DFT results

## α-Mn2SiO4
r²SCAN results
crystallographic density Dx: 4.17 g/cc
energy above the lowest-energy combination of other phases: -12 meV/atom
cohesive energy per atom: 5.63 eV atom⁻¹
lab value: density 4.1545 g/cm³ (olivine, 298 K, X-ray diffraction)

## NaCaNi2Ti8N12 in No. 12
PBEsol+DMFT at 600 K with a fixed double counting results
minimum of the magnetic-ion character at the VBM and at the CBM (DMFT, 0 if gapless or if the gap is set by a wide band): 0.00 %

## Ag2HfSiO5 in No. 14
r²SCAN results
magnetic moment per atom: 0.0 μB/atom

## Mg3B2N4 in Ccce
r²SCAN results
mean atomic volume: 14 A^3/atom